Calculated properties

We ran AM05 on a neutral Pd monovacancy (VPd) (14-fold site) in monoclinic YPd8Cu4 in C2/m (26-atom simulation cell, with respect to the elemental phases) (remark: doubtful: it includes the strain energy of another functional's geometry) and found that its formation energy E_f is 1.68 eV.
We ran SCAN+rVV10 on a neutral native Ga interstitial (Ga_i) in hexagonal BaZnGa in P-6m2 (supercell size: 24 atoms) and found that its density of electronic states g(E) within roughly 0.4 eV on either side of the Fermi level is 0.687 states/eV per atom.
We ran MGGAC on rhombohedral Sc4Pt3Ga in R-3m and found that its density of electronic states g(E) within roughly 0.4 eV on either side of the Fermi level is 0.564 states/eV per atom.
When tetragonal Ru2Co8In5Ga in I4/mmm is calculated with PET-OMat-S (machine-learned potential), the polycrystalline transverse sound velocity is 2.285 km/s and the Debye characteristic temperature from elastic data is 314.6 K.
We ran MACE-MPA-0 (machine-learned potential) on orthorhombic Ba3Cu2O5 in Immm and found that its average volume per atom is 16.8 Å^3/atom.
We ran HISS on a (100)-cut slab of CoPt2Ni (approximately 9 Å in thickness, {110}-oriented in the parent tetragonal frame, palladium in place of the outermost platinum) and found that its calculated Eg is 0.00 eV.
We ran HSE06 on a (100)-oriented tetragonal Na5HCl4 surface in I4/mmm (7.8 Å thick film) and found that its calculated Eg is 4.36 eV.
When tetragonal LaNiRhSn2 in P4/nmm is calculated with PBEsol, the average volume per atom is 20.3 Å^3/atom.